Calculated properties

Q: What does r2SCAN+U give for VS3O9 [No. 9]?
A: The F_vib including zero-point energy at 50 K is 91 meV/atom, the F_vib including zero-point energy at 100 K is 89 meV/atom, the F_vib including zero-point energy at 200 K is 78 meV/atom, the F_vib including zero-point energy at 298 K is 61 meV/atom, the F_vib including zero-point energy at 600 K is -22 meV/atom and the F_vib including zero-point energy at 1000 K is -184 meV/atom.

Task: estimate the DFT (r2SCAN) result for La2TeO6 [No. 19].
Answer: F_vib including zero-point energy at 50 K 62 meV/atom, F_vib including zero-point energy at 100 K 60 meV/atom, F_vib including zero-point energy at 200 K 49 meV/atom, F_vib including zero-point energy at 298 K 31 meV/atom, F_vib including zero-point energy at 600 K -63 meV/atom and F_vib including zero-point energy at 1000 K -242 meV/atom